DFT results

| Crystal | Symmetry | Functional | Result |
|---|---|---|---|
| Ag₃Au₂Sb | P4/mmm | r²SCAN+rVV10 | mean atomic volume 18.8 Å³/atom |
| MoO(SO₄) | P2₁/m | r²SCAN+U | K_0 67 GPa |